| Crystal | Symmetry | Case | Functional | Remark | Result |
|---|---|---|---|---|---|
| rearranged configuration of a-Al2O3 with surface OH after HF adsorption at 3.6 molecules/nm² | - | removal of one surface atom as AlF3(g), 1.11 nm² cell | rev-vdW-DF2//r²SCAN+rVV10 | not checked against measurements; a rebuilt layer, which a real surface needn't reach; an upper bound; one patch of a glass that a learned potential made | removal energy (at the easiest site found, with any ligands taken from the surface) 5.20 eV |
| gas-phase reaction Al(SiCl3)Cl2 → AlCl2 + SiCl3 | - | - | CCSD(T)//PBE0-D3(BJ) | not checked against measurements | bond dissociation enthalpy at 298 K 293.9 kJ/mol |
| HfO2 | P21/c | baddeleyite structure, axes a < b < c, β = 100°, in compression along [001], other stresses relaxed | r2SCAN meta-GGA | not checked against measurements; approximate; only a few wavevectors were tested | true stress at the first instability (by a soft phonon) 43.7 GPa; engineering compressive strain at the first instability 19.0 % |
| gas-phase oxidative insertion of Rh(cod)(acac) into SiH2Cl2 to form RhH(SiHCl2)(cod)(acac) | - | acac: acetylacetonate, cod: 1,5-cyclooctadiene | PBE0-D3(BJ)//ωB97X-D3(BJ) | the same calculation in ωB97M-V missed its lab check on activation energies | activation enthalpy at 298 K (from separated reactants, singlet path) 1.8 kJ/mol |
| zinc-blende SiGe | F-43m | interstitial vanadium (V, which isn't a vacancy), an ordered alloy, net spin 2 μB at charge +1 and 1 μB at charge 0, in a metastable form at charge +1 | r²SCAN + one-dimensional multiphonon theory with HSE06 coupling | the spin is unsure; from an extrapolated curve; other routes probably dominate; such values missed their lab check badly, and real capture can be far faster | direct multiphonon capture cross-section at 300 K (hole capture at charge 0) 1.1e-22 cm² |
| dissociation of adsorbed cyclo[C(CH(CH3)2)CH(O)CHC(CH3)CHCH] into cyclo[C(CH(CH3)2)CH(O)CHC(CH2)CHCH]* and H* on Ru(0001) | - | - | rev-vdW-DF2 | this method missed its lab check | activation barrier from the adsorbed reactant 0.18 eV |
| amorphous InGaZnO4 quenched at 3 K/ps | - | O atom (bonded to 2 In, 1 Ga and 1 Zn; 2.74 Å from the defect) at an O vacancy (charge 0; the missing O was bonded to 1 In, 1 Ga and 1 Zn; nearest metals Ga at 1.5 Å, Zn at 1.8 Å, In at 1.8 Å, In at 3.4 Å and Zn at 3.4 Å) | r2SCAN meta-GGA | such values missed their lab check; a learned potential made the glass | quadrupole coupling C_Q of ¹⁷O 4.74 MHz; field-gradient asymmetry η 0.55 |
| reaction Ta(N(CH3)2)N* → TaN* + N(CH3)2* on N-terminated ε-TaN(10-11) | - | - | harmonic transition-state theory on optB88-vdW//rev-vdW-DF2 | the same calculation in rev-vdW-DF2 missed its lab check on barriers | log10 of the forward rate constant in s⁻¹ (200 °C) 5.5; log10 of the forward rate constant in s⁻¹ (300 °C) 6.7; log10 of the forward rate constant in s⁻¹ (400 °C) 7.5; log10 of the backward rate constant in s⁻¹ (300 °C, per site at unit coverages) 7.7 |
| reaction AlH(dmap)* → AlH* + dmap* on Al-terminated θ-CuAl2(001) | - | dmap: 1-dimethylamino-2-propoxide | harmonic transition-state theory on optB88-vdW//rev-vdW-DF2 | the same calculation in rev-vdW-DF2 missed its lab check on barriers; DFT didn't follow the whole path | log10 of the forward rate constant in s⁻¹ (200 °C) 0.8; log10 of the forward rate constant in s⁻¹ (300 °C) 2.9; log10 of the forward rate constant in s⁻¹ (400 °C) 4.4; log10 of the backward rate constant in s⁻¹ (300 °C, per site at unit coverages) 3.7 |
| gaseous Sn(OtBu)3 | - | name: tris(tert-butoxo)tin | r²SCAN-D4//ωB97X-D3(BJ) | not checked against measurements | vertical ionization energy 7.45 eV; adiabatic ionization energy 6.84 eV; vertical electron affinity 1.97 eV; adiabatic electron affinity 2.81 eV; anion vertical detachment energy 3.10 eV |
| gaseous OsI⁺ | - | quintet, cation of: osmium monoiodide | ωB97X-D3(BJ) | - | zero-point energy 0.017 eV; harmonic wavenumber 271 cm-1 |
| bond cleavage in CO2* forming CO* + O* on Si-terminated tetragonal MoSi2(112) after preadsorption of 7.3 O atoms nm⁻² | - | 1.24 nm² cell | r²SCAN+rVV10//rev-vdW-DF2 | not checked against measurements; the surface itself rearranges; the layer rearranges into a lower form than its reference; the layer has a lower arrangement that the search missed; may include a further rebuilding of the surface | reaction energy (each species adsorbed separately) -1.00 eV |
| trigonal W2C | P-31m | interstitial molybdenum (Mo(i)) diffusion | PBEsol on r²SCAN geometries | not checked against measurements | migration barrier (within the (001) plane) 0.96 eV; migration barrier (in all three dimensions) 1.27 eV; solution energy at the highest saddle (against bulk Mo) 6.78 eV |
| cubic TaC | Fm-3m | interstitial boron (B(i)) diffusion, under 1 bar each of B2H6 and H2, as if the solution stayed dilute and no compound formed | RPBE + harmonic transition-state theory on rescaled r²SCAN geometries and vibrations | not checked against measurements | log10 of the permeability in atoms/(m s) (100 °C) -40.3; log10 of the permeability in atoms/(m s) (400 °C) -10.0; log10 of the permeability in atoms/(m s) (800 °C) 4.1 |
| amorphous SiO2 surface bearing 1.4 free OH groups per square nanometer | - | etch step (*O)3Si(OH) + HF(g) → (*O)3SiF + H2O(g) (HF replacing OH), at the Si that starts bonded to O at 1.62, O at 1.63, O at 1.65 and O at 1.66 Å, whose 1.62 Å bond breaks, 1.45 nm² cell | r²SCAN+rVV10 | one patch of a glass that a learned potential made; one site of one small amorphous model; the surface is metastable, as it has a lower form | zero-point correction to the activation barrier (from the adsorbed state) -0.05 eV; zero-point correction to the transition-state energy (relative to the separated reactants) 0.03 eV; zero-point correction to the adsorption energy before reaction 0.07 eV; zero-point correction to the reaction energy (from the separated reactants to the separated products) 0.02 eV |
| bare (111) face of copper | - | reaction Ru(tmm)(CO)3 → Ru(tmm)(CO)2* + CO* (Ru(tmm)(CO)3 = tricarbonyl(trimethylenemethane)ruthenium) at a full inhibitor layer of trichloro(propyl)silane (bound by Si(nPr)Cl3 → SiC3H7Cl2* + Cl*; 2.0 per nm²), less one molecule per cell,, 1.48 nm² cell | r²SCAN+rVV10 | the inhibitors move aside, over an unknown barrier | reacting Ru-C distance at the transition state 2.59 Å; reacting C-Cu distance at the transition state 1.87 Å |
| Si DB with N_2O backbonding near the Si2N2O/Si(001) interface | - | 3.5 Å into the amorphous Si2N2O from interface 1, total charge 0, reaction: Si-H + HF → Si-F + H2 | HSE06 hybrid DFT | one path at one site in one model; the products have a lower arrangement; not checked against measurements | reverse barrier 1.88 eV; reaction energy (final less initial state) -0.38 eV |
| gas-phase dissociative electron attachment e⁻ + i-Si4H10 → SiH(SiH3)2 + SiH3⁻ | - | - | CCSD(T)//ωB97X-D3(BJ) | not checked against measurements | thermochemical threshold energy at 0 K 1.77 eV |
| gaseous YOCl⁻ | - | doublet, anion of: chlorooxoyttrium | ωB97X-D3(BJ) | - | zero-point energy 0.077 eV |
| 4H-carborundum | - | Mn replacing C, 4H, C(k) site, q = +2, 3 unpaired electrons, off-center Mn resembling an interstitial-vacancy pair, phonon-carrier scattering neglected, defect concentration 1×10²⁰ cm⁻³, T = 300 K, RTA | r²SCAN + T-matrix and Boltzmann transport | this method missed its lab check on dopants that give free carriers; the defect's scattering is probably a little low; leaves out scattering by the defect's spin or reorientation | phonon frequency (below which 50% of the heat is carried) 2.1 THz; phonon mean free path (below which 50% of the heat is carried) 2100 nm |
| orthorhombic Hf0.5Zr0.5O2 between W(001) electrodes with 6.0 more O per nm² | - | Cl on O's site (1.5 Å into the orthorhombic Hf0.5Zr0.5O2 from the electrode's outer plane that the polarization points towards; nearest its centre are Cl at 0.0 Å, W at 2.4 Å and Zr at 2.5 Å) in a stack | PBEsol on r²SCAN geometries | atoms' shifts narrowly missed their lab check; one small model of the interface; the stack has a lower, rebuilt form; includes a wider rearrangement of the stack | initial-state Zr 3d binding-energy shift caused by the defect (one atom 3.4 Å from the defect's centre) 0.10 eV; initial-state W 4f binding-energy shift caused by the defect (one atom 3.7 Å from the defect's centre) -0.07 eV; initial-state O 1s binding-energy shift caused by the defect (one atom 3.8 Å from the defect's centre) 0.04 eV |
| Mo(110) (clean surface) | - | ordered monolayer of the phosphonic acid C18H39O3P (R-PO(OH)2 → RPO3H* + ½ H2, R = octadecyl), 4.77 molecules per nm², 1 per cell | rev-vdW-DF2 | not checked against measurements | reaction energy per molecule (from the uncoated surface and the gas, negative if favourable) -4.34 eV; reaction energy per area (from the uncoated surface and the gas, negative if favourable) -20.7 eV/nm²; work function of the uncoated surface 4.82 eV |
| Ba:ZrO2 in the antipolar Pbca phase, 3.12 cation% Ba, with compensating V_O on 1.56% of O sites | - | clamped to the polar phase's (111) plane at +1% biaxial strain, in its own lowest orientation, one quasi-random Zr31BaO63 cell | r²SCAN+rVV10 | - | volume per cation site 34.58 Å³; mean in-plane stress (positive if tensile) 4.4 GPa |
| c-Si | - | arsenic-selenium pair (As(Si)–Se(Si)), net spin 0 μB at charge +1 and 1 μB at charge 0 | HISS | - | mass-weighted displacement ΔQ between the charge states (+1/0) 0.72 amu^½ Å; largest displacement of an atom between the charge states (+1/0) 0.04 Å |